MgZn3Se4 [P-43m], Pt_Mg, an ordered alloy
functional: DD-RSH-CAM
ZPL position for hole capture by a center of charge -1: 2.15 eV
E_rel (h⁺ capture at q = -1): 0.35 eV
average vibrational quantum for hole capture by a center of charge -1: 18 meV
lower bound on the Huang–Rhys factor S for hole capture in charge state -1: 19.2
ΔE_b (classical, nonradiative hole capture, q = -1): 2.28 eV
emission peak energy for radiative hole capture in charge state -1: 1.80 eV

a Si dangling bond (backed by two O and one Ge) near the interface of SiO2 on Ge(001), 1.1 Å into the amorphous SiO2 from interface 2, total charge 0, reaction: Si• + NH3 → Si-NH2 + H
functional: HSE06
remark: one path at one site in one model; the bonds that change differ from those named; the released atom ends up bonded, not free; an end point may not be fully relaxed; more than one step, with one saddle converged; not checked against measurements
ΔE_TS vs. DB⁰ + NH3(g): 0.37 eV

Si interface diffusion at the Mo(110) ∥ TaN(0001) CSL interface (WC-type TaN, Ta termination), matched at 15:14 surface cells, rotated by 0.4°, TaN strained by 1.4% and -0.7%
functional: RPBE
remark: the same calculation in r2SCAN missed its lab check; an idealized interface; may depend on the cell's width
change in diffusion activation energy from bulk to boundary (direction of lowest activation energy): -0.04 eV
ΔQ + E_seg for the direction of lowest activation energy, with ΔQ = Q_gb − Q_bulk: -0.40 eV

RuTi [Pm-3m], Sb_Ru, rich limits set by the pure elements or spontaneous vacancies, ignoring other compounds
functional: optB86b-vdW on r2SCAN geometries
remark: not checked against measurements
defect formation energy of dissolved Sb, Ru-rich chemical potentials, bulk Sb reference: 2.18 eV
defect formation energy of dissolved Sb, Ti-rich chemical potentials, bulk Sb reference: 0.65 eV